DFT results

Crystal  Space group  Theory  N(E) within ~0.4 eV of E_F [states/eV per atom]
cubic Cu3NiTe4  No. 215  r2SCAN+SOC  0.712